First-principles data

1. vacant N site close to the coherent, pseudomorphic Al₀.₅Ga₀.₅N/GaN(0001) interface, in GaN, 1.6 Å from interface 1 (GaN (0001), Ga face, against Al₀.₅Ga₀.₅N), 4 Ga neighbours: r2SCAN meta-GGA (remark: one site in one model; the same calculation in HSE06 missed its lab check) effective correlation energy U_eff at charge state +2 -0.02 eV, effective correlation energy U_eff at charge state +1 2.57 eV, effective correlation energy U_eff at charge state 0 0.16 eV
2. Al_Si near the interface of the SiO₂-capped polar faces of Al₀.₂₅Ga₀.₇₅N, interface 1, a-SiO₂ on the metal face of Al₀.₂₅Ga₀.₇₅N(0001), 2.4 Å into the SiO₂, site coordinated by 4 O: TASK (remark: one site in one model; involves a charge at which the stack's own anions bond to each other; the same calculation in HSE06 missed its lab check) effective correlation energy U_eff at charge state 0 0.62 eV
3. H_i near SiO₂/4H-SiC on the polar (0001) and (0001̄) faces (model 3), 3.1 Å past interface 1 into amorphous SiO₂ on the 4H-SiC(0001) Si face, bonds to 1 O when charged +1, to 1 Si when charged -1: TASK (remark: one site in one model; its rebonding leaves an atom further out short of a bond; the defect moves or rebonds away from this site; its depth differs with its charge; the same calculation in HSE06 missed its lab check) effective correlation energy U_eff at charge state 0 0.35 eV
4. vacant O site near the junction of GeO₂ with the (111) surface of Ge, a-GeO₂ side, 3.0 Å from interface 1, site with 2 Ge nearest neighbors: TASK (remark: one site in one model; not converged with the cell's size; the same calculation in HSE06 missed its lab check) effective correlation energy U_eff at charge state +1 -1.82 eV
5. an O vacancy near the interface of HfO2/SiO2 on Si(110), 1.2 Å into the amorphous SiO2 from interface 1, the upper (110) face of Si against SiO2, at a site bonded to 2 Si: TASK (remark: one site in one model; the defect moves or rebonds away from this site; not converged with the cell's size; the same calculation in HSE06 missed its lab check) effective correlation energy U_eff at charge state +1 -1.32 eV, effective correlation energy U_eff at charge state 0 2.64 eV
6. substitutional In on an Hf site near the amorphous HfO₂/amorphous In₃GaZn₂O₈ interface, a-HfO₂ side, 2.1 Å from interface 1, site with 8 O nearest neighbors: HISS (remark: one site in one model; involves a charge at which the stack's own anions bond to each other; the same calculation in HSE06 missed its lab check) effective correlation energy U_eff at charge state 0 -0.43 eV
7. interstitial O atom near the interface of a HfO₂ layer on Ge(001), 0.5 Å into the Ge from interface 1, the upper (001) face of Ge against HfO2, bonded to 2 Ge at charge +2, bonded to 1 Ge + 1 Hf at charge -2: TASK (remark: one site in one model; includes a wider rearrangement of the stack; the defect moves or rebonds away from this site; not converged with the cell's size; its depth differs with its charge; the same calculation in HSE06 missed its lab check) effective correlation energy U_eff at charge state 0 1.28 eV, effective correlation energy U_eff at charge state -1 -1.00 eV
8. N dopant at the O site of amorphous Ga-Zn-O with cation ratio Ga:Zn = 2:1, on a threefold-coordinated O site with Ga (1.80, 1.84 Å) and Zn (2.13 Å) neighbors in the pristine host: HISS (remark: a learned potential made the glass; not checked against measurements, and a related check on crystals missed; a single hole may be bound too weakly; one site in one model; includes a lasting rearrangement of the glass) effective correlation energy U 0.31 eV
9. substitutional C on an Hf site near the amorphous HfO₂/amorphous InGaZn₄O₇ interface, a-HfO₂ side, 1.2 Å from interface 1, site with 5 O nearest neighbors: r2SCAN meta-GGA (remark: one site in one model; includes a wider rearrangement of the stack; involves a charge at which the stack's own anions bond to each other; the same calculation in HSE06 missed its lab check) effective correlation energy U_eff at charge state +1 -1.07 eV
10. near-interface carbon interstitial in Al₂O₃/4H-SiC(0001), 0.5 Å deep in amorphous Al₂O₃, counted from interface 2 (C face (000-1) of 4H-SiC), coordinated by 1 C and 3 Si at charge +2, by 2 Al, 1 C and 1 Si at charge -4: HSE06 hybrid DFT (remark: one site in one model; includes a wider rearrangement of the stack; its depth differs with its charge; this method missed its lab check) effective correlation energy U_eff at charge state +1 -0.48 eV
11. Ga vacancy point defect near the junction of GaN(0001) and Al₀.₂₅Ga₀.₇₅N lattice-coherent with it in the plane, 4.2 Å into Al₀.₂₅Ga₀.₇₅N from interface 1, Ga-face (0001) GaN against Al₀.₂₅Ga₀.₇₅N, site bonded to 4 N: TASK (remark: one site in one model; a broken-symmetry spin state; the same calculation in HSE06 missed its lab check) effective correlation energy U_eff at charge state 0 0.86 eV
12. N on O's site in amorphous In-Ga-Zn oxide (In:Ga:Zn = 2:3:1), at an O site originally bonded to Ga at 1.98 Å, In at 2.14 Å, In at 2.20 Å, In at 2.28 Å: HISS (remark: a learned potential made the glass; not checked against measurements, and a related check on crystals missed; a single hole may be bound too weakly; one site in one model) effective correlation energy U -1.87 eV